Computed values

[HSE06 ΔSCF] orthorhombic Hf0.5Zr0.5O2(100) on amorphous SiO2, O atom (bonded to 1 Si at 1.58 Å and 1 Hf at 2.06 Å with an angle of 98°; 5.4 Å from the defect's centre; 0.6 Å into the amorphous SiO2 from the interface) at an O vacancy with added H (charge -1; 0.3 Å into the amorphous SiO2 from the interface) in a stack (remark: atoms' shifts narrowly missed their lab check; one small model of the interface; the alloy is an ordered stand-in; atoms move off their sites): ΔBE (O 1s, same atom, with defect minus without) = -0.19 eV
[HSE06 ΔSCF on r²SCAN geometries] amorphous gallium zinc oxide with an atomic Ga:Zn ratio of 1:2, O atom (neighbours Zn at 1.85 Å (which has 3 O), Zn at 1.94 Å (4 O), Zn at 1.99 Å (5 O), Zn at 2.48 Å (5 O)), pristine, quenched model 4 (remark: not checked against measurements; a learned potential made the glass): core-electron binding energy shift ΔCEBE of O 1s from the O mean in the defect-free film = -0.23 eV
[HSE06 ΔSCF on r²SCAN geometries] amorphous In-Ga oxide (In:Ga = 3:1), O atom (neighbours Ga at 1.97 Å (which has 5 O), In at 2.24 Å (4 O), In at 2.24 Å (6 O), In at 2.28 Å (5 O); 2.61 Å from the defect) at an O vacancy (charge 0; the missing O was bonded to 3 In and 1 Ga; nearest metals In at 1.7 Å, In at 2.0 Å, Ga at 2.4 Å, In at 2.7 Å and In at 3.6 Å) (remark: not checked against measurements; a learned potential made the glass): core-electron binding energy shift ΔCEBE of O 1s from the O mean in the defect-free film = 0.26 eV
[PBEsol ΔSCF on HSE06 geometries] SiO2 on 4H-SiC(11-20), O atom (bonded to 2 Si at 1.56 to 1.65 Å with an angle of 172°; 4.4 Å from the defect's centre; 4.6 Å into the amorphous SiO2 from the interface) at an O vacancy (charge -2; 2.0 Å into the amorphous SiO2 from the interface) in a stack (remark: atoms' shifts narrowly missed their lab check; one small model of the interface; its carriers may lie in a trap of the stack's own; the defect has rebonded away from its first site; not converged with the cell's size): ΔBE (O 1s, same atom, with defect minus without) = -1.84 eV, initial-state component of the O 1s CLS vs. the same atom in the defect-free cell = -1.72 eV
[RPBE ΔSCF on r²SCAN+rVV10 geometries] clean Cu(111) surface, O atom (bonded to C and Si; one of 2 alike) of intact adsorbed Si(OMe)4, adsorbed at a surface density of 1.14 × 10¹⁴ per cm² (remark: not checked against measurements; the hole is probably overscreened in this small cell): core-level O 1s binding-energy shift (relative to O bonded to C and Si in gaseous Si(OMe)4, after adding the adsorbate-free surface's work function) = -0.15 eV
[HSE06 ΔSCF] amorphous HfO2 on amorphous InGaZn4O7, O atom (bonded to 1 H at 0.98 Å, 1 Ga at 1.87 Å, 1 Zn at 2.22 Å and 1 In at 2.30 Å; bonded to the added H; 2.3 Å into the amorphous InGaZn4O7 from the interface) at a Zn vacancy with added H (charge +2; spin moment 1 μB; 2.5 Å into the amorphous InGaZn4O7 from the interface) in a stack (remark: atoms' shifts narrowly missed their lab check; one small model of the interface; the mean of any spin-split line; includes a wider rearrangement of the stack; atoms move off their sites; the passivant doesn't stay bonded at the defect): ΔBE(O 1s) vs. the interior mean of defect-free amorphous InGaZn4O7 = 1.43 eV
[HSE06 ΔSCF on r²SCAN geometries] amorphous indium gallium zinc oxide with an atomic ratio of In:Ga:Zn = 5:1:6, O atom (of a hydroxyl; neighbours In at 2.23 Å (which has 6 O), In at 2.30 Å (6 O), In at 2.48 Å (6 O); H at 0.974 Å; 0.97 Å from the defect) at interstitial H (charge +1; as a hydroxyl; nearest metals In at 2.6 Å, Zn at 2.7 Å, In at 2.8 Å, In at 2.8 Å and Ga at 2.9 Å) (remark: a learned potential made the glass; without the cell's charged background, about 0.2 eV higher per unit of positive charge): core-electron binding energy shift ΔCEBE of O 1s from the O mean in the defect-free film = 1.49 eV
[LAK ΔSCF on r²SCAN geometries] amorphous indium gallium oxide with an atomic In:Ga ratio of 1:2, O atom (neighbours Ga at 1.82 Å (which has 4 O), Ga at 1.83 Å (4 O), In at 2.55 Å (5 O); 2.4 Å from the defect) at interstitial H (charge -1; as H on metal; nearest metals Ga at 1.8 Å, In at 2.0 Å, In at 2.1 Å, Ga at 3.0 Å and Ga at 3.6 Å) (remark: not checked against measurements; a learned potential made the glass; usually not the lowest form at this charge; without the cell's charged background, about 0.2 eV higher per unit of positive charge): core-electron binding energy shift ΔCEBE of O 1s from the O mean in the defect-free film = -0.47 eV
[r²SCAN ΔSCF] amorphous indium zinc oxide with an atomic In:Zn ratio of 5:1, O atom (neighbours In at 2.11 Å (which has 5 O), In at 2.25 Å (6 O), In at 2.30 Å (5 O), In at 2.34 Å (6 O); 2.25 Å from the defect) at an O vacancy (charge +2; the missing O was bonded to 4 In; nearest metals In at 2.3 Å, In at 2.7 Å, In at 2.7 Å, In at 2.8 Å and In at 3.4 Å) (remark: not checked against measurements; a learned potential made the glass; without the cell's charged background, about 0.2 eV higher per unit of positive charge): core-electron binding energy shift ΔCEBE of O 1s from the O mean in the defect-free film = 0.92 eV
[r²SCAN ΔSCF on HSE06 geometries] amorphous Al2O3 capped with amorphous ZrO2, O atom (bonded to 1 H at 0.97 Å and 3 Zr at 2.17 to 2.66 Å; bonded to the added H; 2.0 Å into the amorphous ZrO2 from the interface) at interstitial H (charge +1; 2.4 Å into the amorphous ZrO2 from the interface) in a stack (remark: atoms' shifts narrowly missed their lab check; one small model of the interface): ΔBE(O 1s) vs. the interior mean of defect-free amorphous ZrO2 = 1.45 eV
[LAK ΔSCF on r²SCAN geometries] amorphous In-Ga-Zn oxide (In:Ga:Zn = 3:1:1), O atom (neighbours Zn at 1.84 Å (which has 4 O), In at 2.01 Å (5 O), In at 2.06 Å (5 O); 2.86 Å from the defect) at an O vacancy holding one H (charge +1; as H on metal; the missing O was bonded to 2 In, 1 Ga and 1 Zn; nearest metals Ga at 1.8 Å, Zn at 2.3 Å, In at 2.6 Å, In at 2.9 Å and In at 3.1 Å) (remark: not checked against measurements; a learned potential made the glass; without the cell's charged background, about 0.2 eV higher per unit of positive charge): core-electron binding energy shift ΔCEBE of O 1s from the O mean in the defect-free film = -0.12 eV
[HSE06 ΔSCF on r²SCAN geometries] hexagonal La2O3 [P-3m1], pair made of N incorporated on the O sublattice and Al incorporated on the La sublattice (NO–AlLa), charge -1, on the O site with 4 La at 2.37 to 2.45 Å, atom: O with 1 Al at 1.82 Å and 3 La at 2.52 to 2.61 Å, 1.8 Å from the defect (remark: such values missed their lab check): oxygen 1s core-electron binding energy minus its value at the same site in the defect-free lattice = 0.17 eV, O 1s binding energy minus its site-averaged value in the defect-free lattice = 0.30 eV
[HSE06 ΔSCF] amorphous Al2O3 on the (-201) surface of β-Ga2O3, O atom (bonded to 4 Ga at 1.85 to 2.17 Å; 5.0 Å from the defect's centre; 3.4 Å into the β-Ga2O3 from the interface) at an O vacancy (charge 0; 3.1 Å into the β-Ga2O3 from the interface) in a stack (remark: atoms' shifts narrowly missed their lab check; one small model of the interface; the glass has partly ordered): ΔBE (O 1s, same atom, with defect minus without) = 0.02 eV
[HSE06 ΔSCF on r²SCAN geometries] amorphous indium gallium zinc oxide with an atomic ratio of In:Ga:Zn = 1:4:1, O atom (neighbours Zn at 1.92 Å (which has 3 O), In at 1.99 Å (5 O), In at 2.15 Å (6 O); 2.84 Å from the defect) at interstitial H (charge -1; as H on metal; nearest metals Zn at 1.7 Å, Zn at 1.7 Å, Ga at 2.6 Å, Ga at 3.1 Å and In at 3.3 Å) (remark: not checked against measurements; a learned potential made the glass; usually not the lowest form at this charge; without the cell's charged background, about 0.2 eV higher per unit of positive charge): core-electron binding energy shift ΔCEBE of O 1s from the O mean in the defect-free film = -0.95 eV
[PBEsol ΔSCF on r²SCAN+rVV10 geometries] bare Si(100) slab with p(2×2) dimer buckling, O atom (bonded to H and C) of intact adsorbed phenol, adsorbed at a surface density of 0.85 × 10¹⁴ per cm² (remark: not checked against measurements): core-level O 1s binding-energy shift (relative to O bonded to H and C in gaseous phenol) = -1.08 eV
[PBEsol ΔSCF on HSE06+D3(BJ) geometries] a-HfO2 on monolayer WS2, O atom (bonded to 1 H at 0.96 Å and 3 Hf at 2.22 to 2.33 Å; bonded to the added H; 6.0 Å into the amorphous HfO2 from the interface) at interstitial H (charge +1; 5.8 Å into the amorphous HfO2 from the interface) in a stack (remark: atoms' shifts narrowly missed their lab check; one small model of the interface): ΔBE (O 1s, same atom, with defect minus without) = 2.22 eV, initial-state component of the O 1s CLS vs. the same atom in the defect-free cell = 1.50 eV, final-state term of ΔE_B(O 1s) relative to the same atom in the defect-free model = 0.72 eV